formula  symmetry  system  functional  remark  result
adlayer of IrCp on Al/Ir-terminated IrAl(110)  -  1.79 nm² cell  optB88-vdW//rev-vdW-DF2  not checked against measurements  mean formation energy per adsorbate (3.9 per nm², against Ir(s), CH4(g) and H2(g)) 5.60 eV; mean formation energy per adsorbate (4.5 per nm², against Ir(s), CH4(g) and H2(g)) 5.89 eV; mean formation energy per adsorbate (5.0 per nm², against Ir(s), CH4(g) and H2(g)) 6.16 eV; mean formation energy per adsorbate (5.6 per nm², against Ir(s), CH4(g) and H2(g)) 6.40 eV
B2 PdCu  -  (001) top surface, current along [100], single crystal with fully diffuse surfaces  r²SCAN + a Boltzmann size-effect model  not checked against measurements; its bulk resistivity comes from a calculation that missed its lab check  square-wire resistivity at 295 K (5 nm wide) 30.5 μΩ cm; square-wire resistivity at 295 K (10 nm wide) 17.8 μΩ cm; square-wire resistivity at 295 K (20 nm wide) 11.0 μΩ cm
Al2CuMg  Cmcm  r2SCAN structure, axes a < c < b  PBEsol  -  mean Fermi velocity 10.3 ×10⁵ m/s
amorphous Al2O3 with 7.2 OH per nm²  -  bis(ethylbenzene)molybdenum adsorbed on a full inhibitor layer of acetic acid (bound by AcOH + OH* → C2H3O2* + H2O; 5.4 per nm²), 1.11 nm² cell  transition-state theory on optB88-vdW//r²SCAN+rVV10  not checked against measurements; one patch of a glass that a learned potential made; the reference layer relaxed to a lower form; the slab has a lower form; with estimated vibrations  Arrhenius activation energy of molecular desorption (250 °C) 0.90 eV; log10 of the rate constant of molecular desorption in s⁻¹ (150 °C) 7.7; log10 of the rate constant of molecular desorption in s⁻¹ (250 °C) 9.8; log10 of the rate constant of molecular desorption in s⁻¹ (350 °C) 11.2
C  Fd-3m  interstitial Zn, charge +2  HSE06  from a small supercell, whose images affect the defect strongly  distance from Zn to C (the 4 nearest C) 1.73 Å; stretching force constant between Zn and C (the 4 nearest C) 30.6 eV/Å²; distance from Zn to C (the 5th to 10th nearest C) 1.92 Å; stretching force constant between Zn and C (the 5th to 10th nearest C) 14.4 eV/Å²
amorphous In-Zn-O with In:Zn = 5:1  -  O atom (bonded to 2 In and 1 Zn; 3.44 Å from the defect) at interstitial H (charge +1; as a hydroxyl; nearest metals In at 2.4 Å, In at 2.5 Å, In at 2.6 Å, In at 2.8 Å and In at 3.3 Å)  r2SCAN  not checked against measurements; a learned potential made the glass; without the cell's charged background, about 0.2 eV higher per unit of positive charge; with the core hole its sign may differ  initial-state O 1s binding-energy shift (relative to its element's mean in the defect-free film) -0.46 eV; initial-state O 1s binding-energy shift (relative to the same atom without the defect) 0.19 eV
reaction Hf(HN(CH3)2)N* → HfN* + HN(CH3)2* on Hf/N-terminated HfN(100)  -  -  harmonic transition-state theory on rev-vdW-DF2  this method missed its lab check on barriers; the program warned about an electronic state  log10 of the forward rate constant in s⁻¹ (200 °C) 4.9; log10 of the forward rate constant in s⁻¹ (300 °C) 6.2; log10 of the forward rate constant in s⁻¹ (400 °C) 7.1; log10 of the backward rate constant in s⁻¹ (300 °C, per site at unit coverages) 7.3
cluster of 3 Sn atoms on Ta(110)  -  lowest form found, unreacted with the surface  r²SCAN+rVV10  this method missed its lab check  binding energy per atom against isolated adatoms (positive if bound) 0.24 eV; energy to detach one atom as an isolated adatom 0.39 eV; binding energy per atom against free atoms (positive if bound) 4.57 eV
the Σ3 (112)[1-10] symmetric tilt grain boundary (coherent twin) in bcc V  -  -  LDA + Landauer transport  the same calculation in r2SCAN missed its lab check; its magnetic state is unsure; may not be converged  specific resistance 0.281 fΩ m²; mean electron reflection probability 38.1 %; Landauer conductance per area 1.356 ×10¹⁵ S/m²
Mo2As3  C2/m  r2SCAN structure, axes b < c < a  r²SCAN + Boltzmann transport with a constant relaxation time  this method missed its lab check on Hall coefficients for a constant mean free path; a component's sign depends on the scattering that is assumed; so anisotropic that a polycrystal's value can lie far from the mean  ordinary weak-field Hall coefficient at 295 K (negative if electron-like) (averaged over directions) 6.07 ×10⁻¹⁰ m³/C
W5Si3  I4/mcm  -  r²SCAN + spin-orbit coupling  not checked against measurements  squared Drude plasma energy (along a) 12.0 eV²; squared Drude plasma energy (along c) 9.30 eV²
the second intermediate in the aqueous cleavage of the Si-Cl bond of SiCl2(OH)-Cl by water  -  3 further explicit waters, in pure water, associative path; at this point: adduct  ωB97M-V/SMD//B3LYP-D4  -  Si-Cl Wiberg bond order (bond to the leaving group) 0.48; intrinsic atomic orbital charge on the central Si 1.49 e; intrinsic atomic orbital charge on the leaving Cl -0.61 e
amorphous In-Ga-Zn oxide (In:Ga:Zn = 1:2:1)  -  O atom (bonded to 1 In, 1 Ga and 1 Zn; 2.49 Å from the defect) at an O vacancy (charge +2; the missing O was bonded to 1 In and 2 Ga; nearest metals Ga at 2.1 Å, In at 2.4 Å, Ga at 2.5 Å, Ga at 3.2 Å and Ga at 3.4 Å)  HSE06 on r²SCAN geometries  such values missed their lab check; a learned potential made the glass  quadrupole coupling C_Q of ¹⁷O 4.63 MHz
polar orthorhombic HfO2 (space group 29) with cation-site Ba at 3.12% and compensating O vacancies on 1.56% of the O sublattice  -  (111) film at +3% biaxial strain, one quasi-random Hf31BaO63 cell, uniform polarization reversal with oxygen crossing the cation planes, through Pbcm  r²SCAN+rVV10  this method missed its lab check; real films switch at far lower fields  intrinsic coercive field from the path's steepest slope (forward) 18.6 MV/cm; intrinsic coercive field from the path's steepest slope (backward) 16.4 MV/cm
hydroxylated m-HfO2(-111), OH_t = 2.3 nm⁻² and OH_br = 2.3 nm⁻² (t = terminal, br = bridging)  -  reaction O-H* + Hf(MeCp)2Me(OMe) → O-Hf(MeCp)2(OMe)* + CH4 (first ligand exchange), 1.31 nm² cell  transition-state theory on r²SCAN+rVV10  this method missed its lab check on barriers; a higher saddle may lie on the way; other bonds change too  log10 of the rate constant of crossing the barrier in s⁻¹ (from the adsorbed state, 100 °C) 5.2; log10 of the rate constant of crossing the barrier in s⁻¹ (from the adsorbed state, 200 °C) 6.9; log10 of the rate constant of crossing the barrier in s⁻¹ (from the adsorbed state, 300 °C) 8.0; log10 of the rate constant of crossing the barrier in s⁻¹ (from the adsorbed state, 400 °C) 8.8
Ru(0001) (clean surface)  -  bis(cyclopentadienyl)dimethylhafnium adsorbed, 1.01 nm² cell, gas at 10 Pa  transition-state theory on optB88-vdW//r²SCAN+rVV10  not checked against measurements  log10 of the equilibrium fractional coverage by the intact molecule, ignoring reactions (250 °C) -0.1
reactant complex of the gas-phase reaction Hf(CH3)2Cp2 + HOSiH2OSiH2OH → Hf(OSiH2OSiH2OH)(CH3)Cp2 + CH4  -  singlet; second reactant: a molecular model of a pair of neighbouring silanols; surface modeled: silica  r²SCAN-D4//ωB97X-D3(BJ)  not checked against measurements  enthalpy at 298 K relative to the separated reactants -27.2 kJ/mol
the gas-phase ion-pair formation e⁻ + SiCl2(CO) → SiCl2⁻ + CO⁺ + e⁻  -  -  CCSD(T)//ωB97X-D3(BJ)  not checked against measurements  thermochemical threshold energy at 0 K 12.86 eV
gas-phase reaction TeMe → Te + Me  -  -  PBE0-D3(BJ)  spin-orbit coupling is treated only roughly  bond dissociation enthalpy at 298 K 231.1 kJ/mol; reaction entropy at 298 K and 1 bar 115 J/(mol K)
1L α-In2Se3  -  at +2% biaxial strain, relaxed from a polar start, fourfold metal below and sixfold above  r²SCAN+rVV10  not checked against measurements  valence band maximum relative to the vacuum above (at 0.35 of the way from Γ to M) -6.808 eV; conduction band minimum relative to the vacuum above (at Γ) -5.694 eV
TiN(111) terminated by a full O overlayer where the next N plane would sit, with one H per three O  -  reaction O-H* + HfCl4 → O-HfCl3* + HCl, 0.93 nm² cell  r²SCAN+rVV10  this method missed its lab check on barriers; a higher saddle may lie on the way; other bonds change too  transition-state energy (relative to the separated reactants) -1.09 eV
silver  Fm-3m  interstitial H, another low site, H next to 4 Ag, 1.78 Å from the nearest ideal Ag site  r2SCAN  -  shortest H-Ag distance 1.87 Å
Ca2HfO4 member of the Ruddlesden-Popper homologous series  -  (001) film at +2% biaxial strain, space group Pbca, the ideal Ruddlesden-Popper cell's axes a ≤ b  PBEsol  the same calculation in PBEsol on the r2SCAN+rVV10 structure missed its lab check  optical permittivity along a 4.06; optical permittivity along b 4.06; optical permittivity along c 3.95
amorphous InGaZnO_x (In/Ga/Zn molar ratio 5/1/6)  -  O atom (neighbours Zn at 1.92 Å (which has 5 O), In at 2.04 Å (6 O), In at 2.09 Å (6 O); 3.72 Å from the defect) at interstitial H (charge -1; as H on metal; nearest metals Zn at 1.7 Å, Zn at 1.8 Å, In at 2.6 Å, In at 2.9 Å and Ga at 3.0 Å)  r2SCAN  not checked against measurements; a learned potential made the glass; usually not the lowest form at this charge; without the cell's charged background, about 0.2 eV higher per unit of positive charge; with the core hole its sign may differ  initial-state O 1s binding-energy shift (relative to its element's mean in the defect-free film) -0.33 eV; initial-state O 1s binding-energy shift (relative to the same atom without the defect) -0.48 eV